Simulation summary

With r²SCAN, we obtain for Ge2Sn2STe3 in P4/mmm a theoretical density of 5.966 g/cm³, an average nearest-neighbor distance of 2.953 Å, a unit-cell parameter a of 4.272 Å, a c-axis length of 12.16 Å and an average Ge-site bond length (6 nearest neighbors) of 3.031 Å.